CeRhSn (P-62m): calculated and measured properties

Band gap: calculated: r2SCAN 0.00 eV | expt.: 0 eV (ZrNiAl type, a metal, no gap)